Simulation summary

NbMoSe4 (space group Cm) by DFT (LDA) => calculated E<sub>gap</sub> 0.00 eV
PbSe (space group Cmcm), sheet, 2 layers by rev-vdW-DF2 => electron affinity χ 3.57 eV; vs measured: PbSe (Fm-3m): electron affinity 4.2 eV
HfZr<sub>2</sub>N<sub>3</sub> (space group No. 164) by MACE-MPA-0 (machine-learned potential) => elastic stiffness constant C<sub>44</sub> 152.1 GPa, Poisson's ratio (Voigt–Reuss–Hill average) 0.286, longitudinal wave speed c<sub>L</sub> in a polycrystal 6.824 km s⁻¹, transverse sound velocity v<sub>t</sub> of the polycrystalline aggregate 3.738 km s⁻¹, Debye temperature Θ<sub>D</sub> from the average sound velocity 541.2 K
alpha-cristobalite SiO2 (space group P41212), (001) surface, 7.1 Å film by SCAN => VBM depth below vacuum 8.49 eV; vs measured: SiO2 (amorphous): ionisation energy 9.4 eV